At the r2SCAN on HSE06 geometries level, Ga on Al's site next to a vacancy of O in alpha-Al2O3 (R-3c) (charge +1, spin 1/2, about C1 symmetry, nucleus: O with 3 Al at 1.84 to 1.97 Å and 1 Ga at 1.90 Å, 1.9 Å from the atom with the most spin) (remark: this charge is never the stable one; in a test radical the isotropic part was over 25% off the all-electron value) shows an isotropic ¹⁷O hyperfine coupling a of -20.2 MHz and an axial ¹⁷O hyperfine coupling b (A∥ = a + 2b) of -5.73 MHz.

At the DD-PBE0 on HSE06 geometries level, Os on Ti's site in tetragonal SrTiO3 (I4/mcm) (charge -1, spin 1/2, about C4h symmetry, nucleus: O with 2 Ti at 1.93 to 1.99 Å and 2 Sr at 2.68 to 2.69 Å, 4.46 Å from the atom with the most spin, mean of 4 alike) (remark: some of the distortion may be the host's own) shows an isotropic ¹⁷O hyperfine coupling a of -0.48 MHz, an axial ¹⁷O hyperfine coupling b (A∥ = a + 2b) of -0.65 MHz, a quadrupole coupling eQVzz/h of ¹⁷O of -0.96 MHz and a net spin on the atom (in its Voronoi cell) of 0.004 electrons.